Within transition-state theory on rev-vdW-DF2//r2SCAN+rVV10 (no better than guessing on published processes), the initial uptake of SiHCl3 with no inhibitor on bare Si(100), with buckled dimers (p(2×2)) versus amorphous SiO2 with 4.1 OH per nm² (precursor at 10 Pa) (remark: this method missed its lab check on sticking probabilities; first steps on ideal surfaces, not a film's selectivity; one patch of a glass that a learned potential made; the slab has a lower form; this approach missed its lab check on selectivity) is found to have a log10 uptake rate ratio (bare Si to SiO2) at 400 °C of 4.9, a log10 uptake rate ratio (bare Si to SiO2) at 500 °C of 4.4 and a log10 uptake rate ratio (bare Si to SiO2) at 600 °C of 3.5.